First-principles data

With PBEsol, we obtain for tetragonal GeSi5 [#119] (uniaxial strain ∥ [110]: -1%) (remark: without LO-TO splitting) an ω_max(Γ) of 498 1/cm.
Calculations on tetragonal Ac2SeSBr2 [#115] (+1.5% (001) biaxial strain) with r²SCAN (remark: without LO-TO splitting) yield an ω_max(Γ) of 207 1/cm.
Calculations on LuScAu2O6 [P2/m] with PET-MAD-S 1.6 (machine-learned potential) (remark: without LO-TO splitting) yield an ω_max(Γ) of 748 1/cm.
With r²SCAN, we obtain for rhombohedral ReB2 [#166] (+0.8% (10-10) biaxial strain) (remark: without LO-TO splitting) an ω_max(Γ) of 872 1/cm.